Calculated properties

According to DFT (r2SCAN), Al at the (11-21)[1-100] symmetric tilt grain boundary in hcp Ru (substituting for Ru 3.2 Å from the boundary plane, one solute atom per 0.84 nm²) (remark: this method missed its lab check) has a solute segregation energy, referenced to a substitutional site in bulk Ru (negative values favour segregation) of -0.11 eV.